First-principles data

[r²SCAN] BaAuIn2Ga (space group I4mm): plasma energy = 5.32 eV, rms Fermi velocity ⟨v_F²⟩^(1/2) = 8.71 ×10⁵ m/s, λ × ρ_0 = 15.5 ×10⁻¹⁶ Ω m², minimum plasma energy ħω_p = 4.88 eV, Drude plasma energy (maximum over directions) = 5.52 eV, electrical resistivity times electron mean free path (ρ·λ) for transport along the best axis = 13.9 ×10⁻¹⁶ Ω m²